First-principles data

Mo3S2Se4 (P3m1) was studied in LDA (VWN), where its theoretical direct band gap equals 0.659 eV.